Simulation summary

Formula & Case & Functional & Remark & Result \\
\hline
gas-phase dissociative electron attachment e⁻ + Se(OH)(OMe) → Se(OMe)⁻ + OH & - & B2GP-PLYP-D3(BJ)//ωB97X-D3(BJ) & not checked against measurements & thermodynamic energy threshold E$_{thr}$ at 0 K 1.03 eV \\
calcium-doped Hf$_{0.5}$Zr$_{0.5}$O$_2$ in the polar Pca2_1 phase, Ca on 3.12% of cation sites with compensating V_O on 1.56% of O sites & lattice-matched to the polar phase's (111) plane under -2% biaxial strain, own minimum-energy orientation, cation disorder from a single Zr$_{16}$Hf$_{15}$CaO$_{63}$ SQS & r²SCAN & not checked against measurements & shortest pseudocubic lattice parameter 5.026 Å; intermediate-length cell edge in the pseudocubic setting 5.069 Å; max(a$_{pc}$, b$_{pc}$, c$_{pc}$) 5.221 Å \\
CCHCHCHC(C)CHC(a) → CCHC(C)CHCHCC(a) + H(a) on the Ru(0001) surface with a preadsorbed oxygen density of 3.9 atoms/nm² & supercell area of 1.02 nm² & RPBE//rev-vdW-DF2 & not checked against measurements; the layer rearranges into a higher form than its reference, and a lower one may exist & ΔE of reaction with adsorbates at infinite separation 1.04 eV \\
m-hafnium oxide & Mg-on-Hf substitution (Mg$_{\mathrm{Hf}}$), charge 0, atom: Mg with 7 O at 2.03 to 2.33 Å, part of the defect & HSE06 ΔSCF on r²SCAN geometries & such values missed their lab check, which had only other elements; the frozen core may make Mg's shifts 10 to 20% too large & ΔE$_B$(Mg 2p) relative to Mg_Hf (q = -2) 0.63 eV \\
F in an interstitial site at the commensurate B20 CoSi(001)/TiN(111) interface with Ti termination on the TiN side & A = 1.15 nm² per solute, coincidence lattice of 6:15 surface meshes, azimuthal rotation 0°, TiN strained by 1.5% and -2.4% & RPBE & the same calculation in r2SCAN missed its lab check; an idealized interface, with no sites tried inside the TiN; the interface was relaxed in a higher electronic state; the conductor would break within itself first & Rice-Wang change in work of separation per solute atom, solute on the TiN fracture surface (negative if embrittling) -3.22 eV \\
H$_3$PO$_4$-induced Si–N bond scission at the Si(OH)$_2$-NH unit of the silicon nitride model ring Si(OH)$_2$NH(SiH$_2$NH) in water & plus 3 explicit H2O, etchant conc. 1 M, proceeding associatively & ωB97M-V/SMD//B3LYP-D4 & this method missed its lab check & ΔG of the reactant complex vs. separated reactants (25 °C) 4.4 kJ mol⁻¹; G$_{rel}$ of the intermediate (adduct, 25 °C, separated reactants as reference) -52.2 kJ mol⁻¹; Gibbs free energy of TS2 (Si–N bond cleavage) relative to the separated reactants at 25 °C -51.2 kJ mol⁻¹; free energy of the product complex with respect to the isolated reactants at 25 °C -116.7 kJ mol⁻¹ \\
monoclinic (P21/c) ZrO2 with Ba on 6.25% of the cation sites and compensating vacancies on 3.12% of the O sites & stress-free, one quasi-random Zr30Ba2O62 cell & r²SCAN & not checked against measurements & ⟨ε$_∞$⟩ 4.81 \\
gas-phase reaction Ge(OtBu)2 → Ge(OH)(OtBu) + Me2C=CH2 & - & PBE0-D3(BJ) & - & magnitude of the imaginary frequency at the transition state 1469 cm⁻¹; TS C-H bond distance (cleaving bond) 1.274 Å; TS O-C bond distance (cleaving bond) 2.174 Å; O···H separation in the TS structure for the nascent bond 1.380 Å \\